{"compound": "m-hafnia", "system": "silicon–barium defect pair (Si_{Hf}–Ba_{Hf}), charge -2, atom: O with 1 Si at 1.65 Å, 1 Hf at 2.17 Å and 1 Ba at 2.48 Å, 1.6 Å from the defect", "method": "HSE06 ΔSCF on r²SCAN geometries", "remark": "such values missed their lab check", "core-level O 1s binding-energy shift (relative to the same site in the perfect crystal) [eV]": -0.64, "core-level O 1s binding-energy shift (relative to the mean over O's sites in the perfect crystal) [eV]": -0.90}